Formula  Symmetry  Case  Method  Result
Mo₂RhNi(100) slab  I4/mmm  thickness t = 3.7 Å  DFT (PBEsol)  surface formation energy 2.77 J m-2
Ca₂Ir₅B₄  Fmmm  -  r2SCAN meta-GGA  density of states within about 0.4 eV of the Fermi energy 0.314 states/eV per atom